Ti₂W₂AlC₃ [P-6m2], substitutional N on the C site (N_{C}) (next to 6 Ti), 16.7% N substitution by r2SCAN+SOC => density of states within about 0.4 eV of the Fermi level 0.501 states/eV per atom
Zr₂Cu₂P₃ [P-1], neutral vacant Cu site (Va_{Cu}) (6-fold site), 28-atom simulation cell by HSE06 => density of states within about 0.4 eV of the Fermi level 0.278 states/eV per atom
Nb₄Mn₃Fe [Pmmm], neutral vacant Nb site (Va_{Nb}) (next to 8 Mn), 32-atom simulation cell by r²SCAN (remark: doubtful) => density of states within about 0.4 eV of the Fermi level 0.656 states/eV per atom, spin polarisation near the Fermi level 32.92 %, net spin moment of the cell 1.011 μB, largest spin moment on one atom 1.530 μB
Ti2Ge [I4/mcm] by HISS => density of states within about 0.4 eV of the Fermi level 0.341 states/eV per atom